* Ru (0001), bare, reaction Ru(tmm)(CO)3 → C7H5O3Ru* + H* (by C-H scission; Ru(tmm)(CO)3 = tricarbonyl(trimethylenemethane)ruthenium) at a full inhibitor layer of 1,3-dimethylimidazol-2-ylidene (bound by IMe → C5H7N2* + ½ H2; 3.8 per nm²), 1.57 nm² periodic slab, gas held at 10 Pa: transition-state theory on rev-vdW-DF2//r2SCAN+rVV10 (remark: not checked against measurements; from a constrained structure, not a true saddle; with estimated vibrations) Arrhenius activation energy at 250 °C, relative to the adsorbed state 4.11 eV, log10 of the rate constant from the adsorbed state in s⁻¹ at 250 °C -27.2, base-10 logarithm of the reactive sticking coefficient, 250 °C -41.5
* aqueous-phase [Sn(C3H2O4)(OH)2(H2O)2], octahedral, singlet, ligand bound by 2 carboxyl O; ligand, in any protonation state: malonate: ωB97M-V/SMD//B3LYP-D4 with no outer waters q_IAO(Sn) 1.99 e, intrinsic atomic orbital charge on the malonate ligand -1.32 e, mean IAO charge of the hydroxo ligands -0.54 e, average IAO charge per water ligand 0.21 e, maximum hydrogen IAO charge 0.452 e
* gas-phase dissociative ionization e⁻ + TiF(NMe2) → Ti(NMe2) + F⁺ + 2 e⁻: CCSD(T)//ωB97X-D3(BJ) (remark: not checked against measurements; a ground state's spin is unsure) thermodynamic energy threshold E_thr at 0 K 24.00 eV
* H_i in a-In-Ga-O (In:Ga = 1:2), site mean: DD-PBE0 (remark: a learned potential made the glass; not checked against measurements; in r2SCAN it would probably ionise first at some sites; a larger cell would probably lower r2SCAN's barrier at most sites) lowest activation energy for one-step transfer of H from metal to oxygen forming OH, charge -1 1.33 eV
* aqueous cleavage of the Hf-N bond of Hf(NH2)3-NHHf(NH2)3 (a cluster model of a nitrogen-rich nitride of Hf) by water, hydrolytic cleavage in neat water with 3 additional explicit waters: ωB97M-V/C-PCM//B3LYP-D4 (remark: this method missed its lab check; the change with temperature is unreliable; the metal has fewer neighbors than in many solids, so may react far more easily than its film; the metal may hold too few waters; ωB97M-V's barriers on metals are below measured ones; forms with a further bridge, which can be much lower, were left out) log10 k (Eyring, per bond, k in s⁻¹, 80 °C, pure water) 3.2, log10 k (Eyring, per bond, k in s⁻¹, 160 °C, pure water) 4.9
* perovskite SrTiO3 with 1 Hf for Ti in 4 formula units, (110) film at -2% biaxial strain, space group P1, pseudocubic axes a ≤ b, single domain at 0 K and fixed strain: GGA-PBEsol (remark: the same calculation in r2SCAN+rVV10 missed its lab check; for one orientation of the dopants; seems to include a switch that may be irreversible; the cell is polar, so this may be a frozen ferroelectric's response; omits the quantum motion that keeps real SrTiO3 non-polar) out-of-plane dielectric constant between fields of ±1 MV/cm 216, field-induced polarization perpendicular to the film at 1 MV/cm, for the stiffer field polarity 5.02 μC/cm2, volumetric energy storage density (ESD) at 1 MV/cm across the film thickness in the stiffer bias polarity 2.42 J/cm³
* α-quartz SiO2 [P3221], P on Si's site, charge 0, spin 1/2, about C2 symmetry, nucleus: P with 4 O at 1.59 to 1.67 Å, part of the defect and with the most spin: r2SCAN on HSE06 geometries (remark: this charge is never the stable one; the isotropic part lacks core polarization) isotropic ³¹P hyperfine coupling constant 3125 MHz, ³¹P anisotropic hyperfine coupling constant b (A∥ = a + 2b) 134 MHz
* CH3C(C)NH2* → CH3C(C)NH* + H* on Rh(111): harmonic transition-state theory on rev-vdW-DF2 (remark: this method missed its lab check on barriers) decadic logarithm of the forward rate coefficient in s⁻¹ at 200 °C 4.9, decadic logarithm of the forward rate coefficient in s⁻¹ at 300 °C 6.4, decadic logarithm of the forward rate coefficient in s⁻¹ at 400 °C 7.6, log10(k_rev/s⁻¹) at 300 °C, per site at unit coverages 6.1
* GaInO4Zn [No. 10], oxygen divacancy (Vac_{O}–Vac_{O}), ordered cation distribution, stable (not metastable) configuration for each charge state: HSE (remark: a charge isn't stable at this strain; not checked against measurements) change in defect formation energy at +1.5% volumetric strain under hydrostatic deformation, charge state 0 157 meV, ΔE_form (+2% biaxial strain, (001) plane, q = 0) 349 meV, change in defect formation energy at +1% strain under uniaxial stress along [100], charge state 0 80 meV
* CH3OH* + Cl* → CH3O* + HCl* on Co(0001): harmonic transition-state theory on r2SCAN+rVV10//rev-vdW-DF2 (remark: the same calculation in rev-vdW-DF2 missed its lab check on barriers) log10 of the site-normalized forward rate constant in s⁻¹ at unit coverages, 200 °C 0.3, log10 of the site-normalized forward rate constant in s⁻¹ at unit coverages, 300 °C 2.6, log10 of the site-normalized forward rate constant in s⁻¹ at unit coverages, 400 °C 4.2, log10(k_rev/s⁻¹) at 300 °C, per site at unit coverages 9.9
* bare Mo(110), reaction Ru(dmbd)(CO)3 → Ru(dmbd)(CO)2* + CO* (dissociative adsorption; dmbd = 2,3-dimethylbutadiene), 1.12 nm² cell: rev-vdW-DF2//r2SCAN+rVV10 (remark: r2SCAN+rVV10 missed its lab check on barriers) barrier height referenced to the adsorbed state 0.44 eV, ΔE‡ measured from the infinitely separated reactants -4.63 eV, reverse barrier height E_b,rev 0.34 eV
* amorphous Al2O3 with 7.2 OH per nm², reaction O-H* + Mo(NtBu)2(NMe2)2 → O-Mo(NtBu)2(NMe2)* + HNMe2 (Mo(NtBu)2(NMe2)2 = bis(tert-butylimido)bis(dimethylamido)molybdenum) at a full inhibitor layer of ethanol (bound by EtOH + OH* → C2H5O* + H2O; 5.4 per nm²), 1.11 nm² cell: rev-vdW-DF2//r2SCAN+rVV10 (remark: not checked against measurements; a surface atom is drawn up, over an unknown barrier; an unconfirmed saddle; crowded by its periodic images; one patch of a glass that a learned potential made; the slab has a lower form) surface reaction barrier starting from the adsorbed state 2.80 eV